PBEsol ΔSCF on r²SCAN+rVV10 geometries run on bare RuAl(110) surface, surface Ru atom (bonded to 6 Al and 4 Ru, and to O of the adsorbate; 0.1 Å above the adsorbate-free surface's top heavy atom) beside intact adsorbed SOCl2, at a coverage of 1.00/nm² (remark: its lab check passed, but had no case like this; partly dissociated, with a bond stretched by over 18%; at best metastable, as a reacted form is lower) finished: Ru 3d5/2 binding energy shift relative to the substrate peak = 0.21 eV